Computed values

Q: What does WC give for alpha-calcium dihydride?
A: The calculated band gap Eg is 2.87 eV.